Computed values

isolated Ti adatom at a close-packed step edge of Au(100) | RPBE (remark: the same calculation in r2SCAN+rVV10 missed its lab check on barriers; a lower site may have been missed; the adatom is metastable, as it's lower once it enters or rearranges the surface) | hopping activation energy along the base of the step 0.283 eV
isolated Bi adatom at the B-type step (triangular microfacet) on Hf(0001) | RPBE (remark: the same calculation in r2SCAN+rVV10 missed its lab check on barriers; the program warned about an electronic state) | hopping activation energy along the base of the step 0.250 eV | downhill hopping barrier across the step, from the upper edge 0.604 eV | ESB for a descending hop (descent transition state relative to terrace transition state) 0.534 eV | exchange barrier for interlayer transport down the step, measured from the upper-edge site 0.247 eV
single Al adatom at an W-substituted A-type step of Al(111), with every second edge atom replaced by W | r²SCAN+rVV10 (remark: this method missed its lab check on barriers; the search for paths was incomplete; the adatom is metastable, as it's lower once it enters or rearranges the surface; probably depends on the cell's size; the slab's magnetism may be an artefact; the added element's arrangement is assumed) | hopping activation energy along the base of the step 1.015 eV | downhill hopping barrier across the step, from the upper edge 0.000 eV | exchange barrier for interlayer transport down the step, measured from the upper-edge site 0.000 eV
a single Sn adatom at a B step (with a triangular microfacet) of Ti(0001) | DFT (PBEsol) (remark: the same calculation in r2SCAN+rVV10 missed its lab check on barriers; the adatom is metastable, as it's lower once it enters or rearranges the surface) | hopping activation energy along the base of the step 0.095 eV | exchange barrier for interlayer transport down the step, measured from the upper-edge site 0.073 eV